[DFT-HSE06] monoclinic HfO2 (space group P21/c), Co on Hf's site, charge -2, spin 3/2, about C1 symmetry, nucleus: Hf with 7 O at 1.97 to 2.29 Å, 3.84 Å from the atom with the most spin (remark: hardly checked against measurements for such a metal; the isotropic part lacks core polarization): isotropic ¹⁷⁷Hf hyperfine coupling a = 2.91 MHz, axial ¹⁷⁷Hf hyperfine coupling b (A∥ = a + 2b) = 0.17 MHz